Crystal & Space group & Method & Net moment [μB/atom] \\
\hline
Hf3Au4Sn4 & I-42m & r2SCAN & 0.00 \\
CuInPb2 & Cmcm & r2SCAN & 0.00 \\